formula & case & functional & remark & result \\
\hline
bare W(110) & reaction Hf(NMe2)4 → C8H23HfN4* + H* (by C-H scission; Hf(NMe2)4 = tetrakis(dimethylamido)hafnium) at a full inhibitor layer of pentanenitrile (bound by BuCN → C5H8N* + ½ H2; 2.7 per nm²), 1.48 nm² cell, gas at 10 Pa & transition-state theory on rev-vdW-DF2//r2SCAN+rVV10 & not checked against measurements; with estimated vibrations & Arrhenius activation energy of the reaction from the adsorbed state (250 °C) 0.92 eV; log10 of the rate constant of the reaction from the adsorbed state in s⁻¹ (250 °C) -0.4; log10 of the reaction probability per collision (250 °C) -13.1 \\
hydroxylated monoclinic HfO2(-111), with 2.3 terminal OH and 2.3 bridging OH per nm² & reaction Ru(dmbd)(CO)3 → RuC9H10O3* (in which the surface's O-H bond parts; Ru(dmbd)(CO)3 = tricarbonyl(2,3-dimethylbutadiene)ruthenium), 1.31 nm² cell, gas at 10 Pa & transition-state theory on r2SCAN+rVV10 & this method missed its lab check on sticking probabilities; the product can fall back, so it assumes a further step that takes 1 s & log10 of the net rate per site in s⁻¹, ignoring competing reactions (150 °C) -4.1; log10 of the net rate per site in s⁻¹, ignoring competing reactions (250 °C) -6.5; log10 of the net rate per site in s⁻¹, ignoring competing reactions (350 °C) -8.1; log10 of the net rate per site in s⁻¹, ignoring competing reactions (450 °C) -9.2 \\
bare TiN(100) & reaction MoCl5 → MoCl4* + Cl* at a full inhibitor layer of methanesulfonic acid (bound by MeSO3H → CH3SO3* + ½ H2; 5.6 per nm²), less one molecule per cell,, 1.78 nm² cell & rev-vdW-DF2//r2SCAN+rVV10 & not checked against measurements; from a constrained structure, not a true saddle & transition-state energy (relative to the separated reactants) -0.63 eV; shift of the transition-state energy by the inhibitor (inhibited less uninhibited surface, each at its best site) 4.20 eV \\
Ru(0001) (clean surface) & tricarbonyl(trimethylenemethane)ruthenium adsorbed on a full inhibitor layer of butylamine (bound by BuNH2 → C4H10N* + ½ H2; 2.5 per nm²), 1.57 nm² surface unit cell, gas-phase pressure of 10 Pa & transition-state theory on r2SCAN+rVV10 & not checked against measurements; it binds more strongly between the inhibitors; with estimated vibrations & log10 of the equilibrium fractional coverage by the intact molecule, ignoring reactions (250 °C) -8.4 \\
amorphous SiO2 with 4.1 OH per nm² & reaction O-H* + Ru(EtCp)2 → O-Ru(EtCp)* + EtCpH (Ru(EtCp)2 = bis(ethylcyclopentadienyl)ruthenium) at a full inhibitor layer of benzoic acid (bound by PhCOOH + OH* → C7H5O2* + H2O; 3.4 per nm²), 1.45 nm² cell, gas at 10 Pa & transition-state theory on optB88-vdW//r2SCAN+rVV10 & not checked against measurements; from a constrained structure, not a true saddle; one patch of a glass that a learned potential made; the slab has a lower form; with estimated vibrations & log10 of the rate constant of the reaction from the adsorbed state in s⁻¹ (250 °C) -54.6 \\
Cu(111) (clean surface) & bis(ethylcyclopentadienyl)ruthenium adsorbed on a full inhibitor layer of isopropanol (bound by iPrOH → C3H7O* + ½ H2; 3.4 per nm²), less one molecule per cell,, 1.48 nm² surface unit cell, gas-phase pressure of 10 Pa & transition-state theory on rev-vdW-DF2//r2SCAN+rVV10 & not checked against measurements; with estimated vibrations & log10 of the equilibrium fractional coverage by the intact molecule, ignoring reactions (250 °C) -7.2 \\